First-principles data

the gas-phase dissociative electron attachment e⁻ + SiCl2(OiPr) → SiCl(OiPr)⁻ + Cl; PBE0-D3(BJ)//ωB97X-D3(BJ) (remark: not checked against measurements); thermochemical threshold at 0 K 2.31 eV
complex of one oxygen vacancy and 2 hydrogen atoms near the a-Al2O3/a-InGaZn4O7 interface, 0.4 Å from interface 2 on the amorphous Al2O3 side; r2SCAN (remark: one site in one model; one charge is only metastable; includes a wider rearrangement of the stack; the same calculation in HSE06 missed its lab check); +2/+1 CTL referenced to the VBM of amorphous InGaZn4O7 3.36 eV; +2/0 CTL referenced to the VBM of amorphous InGaZn4O7 1.98 eV
gas-phase electron-impact dissociative ionization SeH(SH) + e⁻ → H⁺ + Se(SH) + 2e⁻; r2SCAN-D4//ωB97X-D3(BJ) (remark: not checked against measurements); thermochemical threshold at 0 K 16.34 eV
Si (Fd-3m, no. 227), interstitial copper atom at the Frank partial dislocation bounding an extrinsic stacking fault, Burgers vector 1/3⟨111⟩, line along ⟨110⟩, fault plane (111), core structure: 5/7 ring, with every atom fourfold, one defect per 15.4 Å of line; r2SCAN (remark: not checked against measurements); (+1/0) transition level above the bulk valence band maximum for the defect in bulk material 0.66 eV
OH on Mo(110) with 10.7 preadsorbed F atoms per nm², surface cell area 1.12 nm²; rev-vdW-DF2 (remark: the layer has a lower arrangement that the search missed); nearest-neighbour O_ads–Mo_surf distance 2.10 Å; O–H bond length in the adsorbate 0.98 Å
melt-quenched amorphous InGaZnO4 (quench rate 270 K/ps), O atom (bonded to 2 In and 1 Ga at 1.87 to 2.15 Å), quenched, defect-free, sample ID 7; HSE06 on r2SCAN geometries (remark: such values missed their lab check; a learned potential made the glass); ¹⁷O NMR quadrupolar coupling parameter C_Q 5.54 MHz
antipolar Pbca-ZrO2 with 6.25% of the host cations replaced by ytterbium and 1.56% of the oxygen sites left vacant to compensate, zero pressure, one Zr30Yb2O63 SQS; HSE06 on r2SCAN+rVV10 geometries (remark: not checked against measurements); total energy difference with respect to the polar Pca2_1 polymorph -3.4 meV per formula unit
one Sr atom on an ideal, vacancy-free InSe ML membrane (freestanding), adsorbed state, 64-atom supercell of the sheet; r2SCAN+rVV10 (remark: the spin state depends on the k-mesh); HOMO level, with the atom-side vacuum level as zero -3.33 eV; energy of the lowest unoccupied state referenced to the atom-side vacuum level -2.81 eV
non-crystalline In–Ga–Zn oxide with [In]:[Ga]:[Zn] = 4:1:1, O atom (neighbours Ga at 1.84 Å (which has 5 O), In at 2.06 Å (6 O), In at 2.17 Å (6 O)), melt-quench model no. 2, without defects, 1 eV smearing, energy calibration from the experimental ZnO peak position; r2SCAN with half a core hole (remark: such values missed their lab check; a learned potential made the glass); oxygen K-edge XAS onset (0.25 Mb cross-section threshold) 531.88 eV; absorption-weighted mean photon energy ⟨E⟩ at the O K edge from 528 to 548 eV 538.76 eV; photon energy of the 1st of 3 absorption maxima at the oxygen K edge 534.7 eV; energy of the 2nd of 3 maxima in the oxygen K-edge X-ray absorption spectrum 538.0 eV; O K-edge photoabsorption peak location (no. 3 of 3) 546.7 eV
a free-standing (101) film of 3 cation layers cut from non-polar orthorhombic (Pbcn) Hf0.5Zr0.5O2, indexed on a 4.9 × 5.7 × 5.2 Å cell, Hf and Zr in alternate planes, bare; r2SCAN+rVV10 (remark: not checked against measurements); E(parent bulk) − E(monoclinic P21/c bulk) 131.9 meV per cation
gas-phase reaction IrH(PF3)4 → IrH(PF3)3 + PF3; PBE0-D3(BJ); Ir-P bond distance to the departing ligand in the reactant complex 2.228 Å; total Wiberg-Mayer bond index to the leaving ligand 0.65; relaxed bond stiffness (inverse compliance) of the bond being cleaved 254 N/m; q_Bader(leaving ligand) in the reactant 0.11 e; electronic dissociation energy to unrelaxed fragments 263 kJ/mol
hydroxylated α-Al2O3(0001), with 15.3 bridging OH per nm², after replacing 5.1 OH per nm² by Cl, 1.37 nm² cell; RPBE//r2SCAN+rVV10 (remark: a rebuilt layer, which a real surface needn't reach); vacuum-level shift ΔE_vac from the unmodified surface, with the slab-interior potential as reference 2.58 eV
GaN, V_N-V_Ga complex, total spin moment of 0 μB in the 0 charge state and 1 μB in the -1 charge state; HSE06; mass-weighted lattice relaxation ΔQ between the 0 and -1 charge states 8.18 amu^½ Å; largest shift in atomic position between the relaxed 0 and -1 charge states 0.56 Å
gaseous HfCp2H2, name: bis(cyclopentadienyl)dihydridohafnium; B2GP-PLYP-D3(BJ)//ωB97X-D3(BJ) (remark: not checked against measurements); adiabatic IE with rearrangement upon ionization 6.84 eV; electron affinity (adiabatic) 0.20 eV; anion vertical electron detachment energy (VEDE) 0.29 eV
amorphous silicon oxyfluoride (SiOF) whose F atomic fraction is 7% (represented by Si36F8O68), one triplet O2 molecule, at the bottleneck of one simulation cell, in a ring of 7 Si and 7 O, centered 2.06 Å from the nearest atom of the unperturbed glass, shortest O–O contact 2.57 Å; r2SCAN on r2SCAN+rVV10 geometries (remark: not checked against measurements; the glass is a bond-switching model; the search can miss sites where the gas takes an electron or reacts); activation energy of permeability (peak of the lowest-barrier path across the glass, gas-phase reference) 0.59 eV; activation energy for diffusion, from the most stable site to the top of the easiest path through the glass 0.71 eV
tetragonal (P42/nmc) ZrO2 with Al on 6.25% of the cation sites and W on 3.12% of the cation sites, stress-free, one quasi-random Zr29Al2WO64 cell; r2SCAN+rVV10 (remark: not checked against measurements; the tetragonal cell is distorted, and is tetragonal only on average); computed E_gap (counting any defect levels) 3.37 eV
C2H2* → CHC* + H* on Si/Ti-terminated Ti5Si3(0001); harmonic transition-state theory on rev-vdW-DF2 (remark: this method missed its lab check on barriers; the program warned about an electronic state; the barrier may be too low, as DFT didn't follow the whole path); base-10 logarithm of the forward reaction rate constant in s⁻¹ at 200 °C 3.1; base-10 logarithm of the forward reaction rate constant in s⁻¹ at 300 °C 4.8; base-10 logarithm of the forward reaction rate constant in s⁻¹ at 400 °C 6.1; log10 of the backward rate constant in site⁻¹ s⁻¹ at 300 °C and unit coverages -1.2; common logarithm of the reaction probability per molecule striking the surface from the gas at 300 °C 0.0
monoclinic (P21/c) Hf0.5Zr0.5O2 with Ge on 6.25% of the cation sites, clamped to the polar phase's (001) plane at -1% biaxial strain, in its own lowest orientation, one quasi-random Hf15Zr15Ge2O64 cell; r2SCAN+rVV10; Bader charge of Ge (average) 2.52 e; Bader charge of Hf (average) 2.72 e; Bader charge of Zr (average) 2.68 e; Bader charge of O (average) -1.34 e
3C polytype of SiC (F-43m) with phosphorus substituting for 3.7% of the silicon at a dopant density of 1.8×10²¹ cm⁻³, regularly spaced neutral dopants, constrained to the pristine r2SCAN cell, no SO coupling; r2SCAN (remark: the same calculation in HSE06 missed its lab check); electron effective mass from the plasma frequency (undoped host, rigid bands, same n) 0.381 m_0; unscreened plasmon energy of the undoped host at matched electron density in the rigid-band approximation (RBA) 2.55 eV
β-Ga2O3, Pt_Ga center, octahedral Ga site, +1 charge state, free-carrier scattering neglected, defect concentration 1×10²⁰ cm⁻³, directionally averaged; r2SCAN + T-matrix and Boltzmann transport (remark: this method missed its lab check on dopants that give free carriers); phonon thermal conductivity at 300 K with the defect's mass mismatch but unchanged force constants 15.5 W/m·K
clean C54-TiSi2(001), tetrakis(dimethylamido)hafnium adsorbed on a full inhibitor layer of butanal (bound by butanal → C4H7O* + H*; 3.8 per nm²), less one molecule per cell,, in-plane cell area 1.57 nm², pressure of the gas 10 Pa; transition-state theory on optB88-vdW//r2SCAN+rVV10 (remark: not checked against measurements; the inhibitors move aside, over an unknown barrier; the slab has a lower form; with estimated vibrations); log10 of the equilibrium fractional coverage by the intact molecule at 250 °C, ignoring reactions -2.5
OH-terminated α-cristobalite SiO2(101) (4.9 single silanols/nm²), etch step (*CH2)2(*O)SiF + HF(g) + HF(g) → (*CH2)(*O)SiF2 + *CH3 + HF(g) (HF breaking the Si-C back bond, with a second HF as the proton's relay; CH2 in place of two of the site's O neighbours), 1.63 nm² surface cell; HSE06-D3(BJ)//r2SCAN+rVV10 (remark: not checked against measurements); total binding energy of the two co-adsorbed molecules before reaction (negative if bound) -1.16 eV; E_rxn, isolated reactants to isolated products -0.83 eV; E(adsorbed products) − E(separated reactants) -1.20 eV; desorption energy of the volatile product 0.37 eV
a free-standing (112) film of 10 cation layers cut from tetragonal (P42/nmc) HfO2, indexed on a 3.6 × 3.6 × 5.2 Å cell, bare; LDA on r2SCAN+rVV10 geometries (remark: not checked against measurements; the film left that phase as it relaxed, and what it became depends on the search); slab energy in excess of the bulk crystal divided by the total area of both surfaces 1.579 J/m²; ΔE_tot w.r.t. the bulk P21/c phase 473.0 meV per cation; absolute difference in E_vac between the top and bottom surfaces 0.01 eV
Ge, Si_Ge-N_Ge complex, total spin moment of 0 μB in the +1 charge state and 1 μB in the 0 charge state; HSE06 (remark: other motions may carry the capture; the carrier moves to other atoms on the way, and a lower barrier may exist; such barriers missed their lab check, and real ones can be far lower); Marcus electron-capture barrier, q = +1 0.15 eV
C_Si defect near the polar-face SiO2/4H-SiC interface, Si-face (0001) 4H-SiC under study at interface 1 with SiO2, defect depth 5.8 Å in the 4H-SiC; HISS (remark: one site in one model; the same calculation in HSE06 missed its lab check); Et − Ev (+1/0), 4H-SiC 0.14 eV
CoSi2 (Fm-3m, no. 225), freestanding 1.23 nm (111) film, 12-atomic-layer slab, both surfaces Si-terminated, unrelaxed spacing of 0.77 Å to the subsurface Co layer, ordered H adlayer (8.2 atoms/nm²) on the top surface, T = 300 K, transport along [1-21]; r2SCAN (remark: not checked against measurements); ballistic conductance per unit width for a Fermi level shift of -0.2 eV 11.2 G₀/nm; ballistic conductance per unit width for a Fermi level shift of -0.1 eV 11.7 G₀/nm; ballistic conductance per unit width for a Fermi level shift of +0.1 eV 10.6 G₀/nm; ballistic conductance per unit width for a Fermi level shift of +0.2 eV 10.0 G₀/nm
the aqueous reaction HF + GeF3(GeH3) → GeF4 + GeH4, undissociated molecules at 1 mol/L in pure water, no explicit solvent; LC-ωPBE-D3(BJ)/SMD//B3LYP-D4 (remark: checked against only a few measurements; the continuum hydrates HF too weakly); Gibbs free energy change for the reaction at 25 °C 32.8 kJ/mol
non-crystalline In–Ga–Zn oxide with [In]:[Ga]:[Zn] = 1:3:2, O atom (bonded to 4 Zn; 3.80 Å from the defect) at interstitial H (charge +1; as a hydroxyl; nearest metals Ga at 2.5 Å, Zn at 2.6 Å, Zn at 2.6 Å, Zn at 2.7 Å and Zn at 2.7 Å); r2SCAN (remark: such values missed their lab check; a learned potential made the glass); ¹⁷O NMR quadrupolar coupling parameter C_Q -1.99 MHz; quadrupolar asymmetry parameter ηQ 0.53
the gas-phase dissociation SiH3I → SiH3 + I; r2SCAN-D4//ωB97X-D3(BJ) (remark: not checked against measurements); bond strength (BDE, 0 K) 3.03 eV
otherwise H-passivated Si(001)-2×1 surface, reaction PH3(g) → PH2* + H* (dissociative adsorption) at the two atoms of one dimer (bare Ge and bare Ge), 2.36 nm² surface cell; transition-state theory on r2SCAN+rVV10 (remark: this method missed its lab check on barriers); log10(k/s⁻¹) from the adsorbed state at 800 °C 9.2; log10(k/s⁻¹) from the adsorbed state at 1000 °C 9.7
reaction NH* → H* + N* on Ni/Si-terminated NiSi(010) (axes b < a < c); r2SCAN+rVV10//rev-vdW-DF2 (remark: not checked against measurements); reaction energy relative to isolated adsorbed species, without coadsorbate interactions 0.10 eV
the reaction RuO(cymene)* → Ru(cymene)* + O* on Ru(0001), cymene: p-cymene; r2SCAN+rVV10//rev-vdW-DF2 (remark: this method puts whole depositions too far uphill); reaction energy relative to isolated adsorbed species, without coadsorbate interactions -0.58 eV